{"compound": "Mg2GeO4 (magnesium orthogermanate)", "space_group": "No. 70", "system": "(001) slab, t_film = 8.1 Å", "method": "HSE06", "surface formation energy [J m⁻²]": 1.11}
{"compound": "HgBi2", "space_group": "No. 164", "system": "(10-10) slab, t_film = 7.8 Å", "method": "r²SCAN+D3(BJ)+SOC", "surface formation energy [J m⁻²]": 0.43}